{"compound": "GaZn₂", "space_group": "I4/mmm", "method": "PBEsol", "density of states within about 0.4 eV of the Fermi level [states/eV per atom]": 0.272}
{"compound": "Heusler Fe₂MnSi", "system": "tin substitutional on iron, substituted fraction x = 1/16", "method": "r²SCAN", "density of states within about 0.4 eV of the Fermi level [states/eV per atom]": 0.831, "spin polarisation near the Fermi level [%]": 2.02, "net spin moment of the cell [μB]": 40.76, "largest spin moment on one atom [μB]": 2.482}
{"compound": "GeRh₅Sc₆", "space_group": "Immm", "system": "neutral rhodium vacancy (site 1 of 3), periodic cell with 24 atoms", "method": "r²SCAN-L", "density of states within about 0.4 eV of the Fermi level [states/eV per atom]": 0.513}
{"compound": "Ag₅Pd₆Sn", "space_group": "P2/m", "system": "neutral tin on the silver site (next to 2 Ag, 8 Pd and 2 Sn), periodic cell with 24 atoms", "method": "PBEsol", "density of states within about 0.4 eV of the Fermi level [states/eV per atom]": 0.307}